Q: What does r²SCAN on HSE06 geometries give for a hydrogen–yttrium defect pair (Hᵢ–Y_{Hf}) in zircon-type hafnium silicate (charge +1, spin 1/2, about C1 symmetry, nucleus: O with 1 Si at 1.60 Å, 1 Hf at 2.17 Å and 1 Y at 2.33 Å, 2.55 Å from the atom with the most spin)?
A: The C_Q(¹⁷O) is -3.09 MHz and the net unpaired spin inside the atomic Voronoi polyhedron is 0.052 electrons.

Q: What does r²SCAN on HSE06 geometries give for Pt on Hf's site in HfZrO4 in Pc (polar orthorhombic phase, Hf and Zr in alternate (001) planes, charge -1, spin 1/2, about C1 symmetry, nucleus: O with 1 Hf at 2.03 Å and 2 Zr at 2.03 to 2.13 Å, 2.81 Å from the atom with the most spin)?
A: The C_Q(¹⁷O) is 0.89 MHz and the net unpaired spin inside the atomic Voronoi polyhedron is 0.024 electrons.

Task: estimate the r²SCAN on HSE06 geometries result for palladium at the titanium position in tetragonal strontium titanate in I4/mcm (charge -1, spin 1/2, about C1 symmetry, nucleus: O with 1 Ti at 1.82 Å, 1 Pd at 2.13 Å and 3 Sr at 2.56 to 2.76 Å, 2.13 Å from the atom with the most spin, mean of 2 alike) (remark: some of the distortion may be the host's own).
Answer: C_Q(¹⁷O) -2.44 MHz and net unpaired spin inside the atomic Voronoi polyhedron 0.115 electrons

Q: What does r²SCAN on HSE06 geometries give for a vacancy–phosphorus defect pair (v_{Si}–P_{Si}) in zircon-type ZrSiO₄ (charge 0, spin 1/2, about Cs symmetry, nucleus: O with 1 O at 1.30 Å and 2 Zr at 2.15 to 2.85 Å, with the most spin, mean of 2 alike)?
A: The C_Q(¹⁷O) is -13.7 MHz and the net unpaired spin inside the atomic Voronoi polyhedron is 0.495 electrons.

Q: What does r²SCAN on HSE06 geometries give for Ge on Zr's site next to La on Zr's site in monoclinic ZrO2 in P21/c (charge 0, spin 1/2, about C1 symmetry, nucleus: O with 3 Zr at 2.06 to 2.14 Å, 2.7 Å from the atom with the most spin) (remark: a lower, rearranged state exists)?
A: The C_Q(¹⁷O) is -0.42 MHz and the net unpaired spin inside the atomic Voronoi polyhedron is 0.025 electrons.

Task: estimate the hybrid DFT (HSE06) result for a lithium–yttrium defect pair (Liᵢ–Y_{Hf}) in baddeleyite-type hafnium oxide (charge +1, spin 1/2, about C1 symmetry, nucleus: O with 3 Hf at 2.03 to 2.18 Å, 2.75 Å from the atom with the most spin) (remark: a lower, rearranged state exists; the sign means little, as η is near 1).
Answer: C_Q(¹⁷O) -1.48 MHz and asymmetry of the EFG tensor 0.97

Q: What does r²SCAN on HSE06 geometries give for F on O's site next to Ti on Mg's site in MgO in Fm-3m (charge 0, spin 3/2, about Cs symmetry, nucleus: O with 6 Mg at 2.09 to 2.14 Å, 4.58 Å from the atom with the most spin, mean of 2 alike)?
A: The C_Q(¹⁷O) is 0.41 MHz and the net unpaired spin inside the atomic Voronoi polyhedron is 0.002 electrons.

Task: estimate the r²SCAN on HSE06 geometries result for tantalum at the aluminum position in α-alumina in R3̄c (charge -1, spin 3/2, about C3 symmetry, nucleus: O with 3 Al at 1.79 to 1.92 Å and 1 Ta at 2.11 Å, 2.11 Å from the atom with the most spin, mean of 3 alike).
Answer: C_Q(¹⁷O) 2.11 MHz and net unpaired spin inside the atomic Voronoi polyhedron 0.137 electrons